1. Hg2KPSe4 [I222]: DFT-PBEsol (remark: doubtful) hole mass (harmonic mean over directions) 0.363 m_e
2. CuAcF6 [R-3m]: DFT-PBEsol (remark: not the ground state; doubtful) hole mass (harmonic mean over directions) 1.526 m_e
3. VYS4 [I4_1/a]: revTPSS hole mass (harmonic mean over directions) 1.404 m_e
4. ruthenium(VIII) oxide [C2/c], +2% biaxial strain in the (001) plane: r²SCAN+rVV10 (remark: doubtful) hole mass (harmonic mean over directions) 2.473 m_e
5. chalcopyrite cadmium silicon diphosphide, +1.5% biaxial strain in the (001) plane, other dimensions held: DFT-PBEsol hole mass (harmonic mean over directions) 0.251 m_e, energy relative to the unstrained cell 4.914 meV/atom, mean in-plane stress, positive in tension 2.591 GPa [experiment: unstrained CdSiP2 (chalcopyrite, I-42d): hole mass 0.7 m_e]
6. C5H6N2O5 [P-1], at 1 GPa: rVV10 hole mass (harmonic mean over directions) 2.070 m_e
7. Cu2YLaCa2Se6 [Pm]: DFT-PBEsol (remark: doubtful) hole mass (harmonic mean over directions) 0.897 m_e
8. ordered Cs0.4Na0.2Li0.4Br [P-1]: DFT-PBEsol (remark: doubtful) hole mass (harmonic mean over directions) 1.252 m_e